{"compound": "aqueous oxidation of the Si-H bond of Si-H on the dimer of a nine-atom cage cut from Si(100) and capped with H (a cluster model of silicon) by H2O2", "system": "reactants plus 3 explicit H2O, etchant conc. 1 M, multistep oxidative route", "method": "PBE0-D3(BJ)/SMD//B3LYP-D4", "remark": "this method missed its lab check", "Gibbs free energy of the reactant complex relative to the separated reactants at 25 °C [kJ mol⁻¹]": 26.1, "ΔG‡(TS1) relative to separated reactants (Si–O formation + 2 H transfers, 25 °C) [kJ mol⁻¹]": 104.0, "free energy ΔG of the reaction intermediate referenced to infinitely separated reactants (adduct, 25 °C) [kJ mol⁻¹]": 99.0, "ΔG‡ of TS2 measured from the separated reactants at 25 °C (H–O formation with Si–H and O–O scission) [kJ mol⁻¹]": 126.0, "Gibbs free energy of the product complex relative to the separated reactants at 25 °C [kJ mol⁻¹]": -383.4}